Within r2SCAN on HSE06 geometries, the fluorine-arsenic pair (F$_{\mathrm{i}}$–As$_{\mathrm{Si}}$) in elemental silicon (charge +1, spin 1/2, about Cs symmetry, nucleus: Si with 3 Si at 2.34 to 2.35 Å and 1 As at 2.39 Å, 3.44 Å from the atom with the most spin) (remark: this charge is never the stable one; probably depends on the cell's size; the isotropic part lacks core polarization) is found to have an isotropic ²⁹Si hyperfine coupling a of -22.2 MHz and an axial ²⁹Si hyperfine coupling b (A∥ = a + 2b) of 0.32 MHz. An O atom (bonded to 1 In and 2 Ga; 3.01 Å from the defect) at an O vacancy (charge +2; the missing O was bonded to 1 In, 1 Ga and 2 Zn; nearest metals In at 2.4 Å, Zn at 2.5 Å, Zn at 2.8 Å, Ga at 3.0 Å and Ga at 3.3 Å) in amorphous mixed oxide of indium, gallium and zinc in the atomic proportions 1:3:2 was studied in LAK on r2SCAN geometries (remark: such values missed their lab check; a learned potential made the glass), where its quadrupole coupling C_Q of ¹⁷O equals 4.06 MHz.